Simulation summary

* Ca2Au3Bi in P6/mmm, Mg substituting for Ca (next to 8 Au, 4 Bi and 2 Ca), 8.33% Mg: DFT-r2SCAN (remark: doubtful: a reported test of magnetic order or of stability may not show what is said of it) average distance from the impurity site to the 14 nearest atoms 3.284 Å
* A15 V₃Pd in Pm3̄n, no. 223, vanadium-site calcium (Ca_{V}), Ca doping level: 16.7%: DFT-PBEsol average distance from the impurity site to the 14 nearest atoms 2.877 Å, volume change per atom 10.30 %